r2SCAN+rVV10 predicts that triclinic LiCa2ICl3F (space group P-1) has a net magnetic moment of 0.00 μB per atom.
DFT-HSE06 predicts that rhombohedral ScRhO3 (space group R3c) has a net magnetic moment of 0.00 μB per atom.
DFT-r2SCAN predicts that orthorhombic langbeinite-type K2Ca2(SO4)3 has a net magnetic moment of 0.00 μB per atom.
DFT-r2SCAN predicts that tetragonal Ca2ThMoO4(AsO4)(PO4) (space group I41md) has a net magnetic moment of 0.00 μB per atom.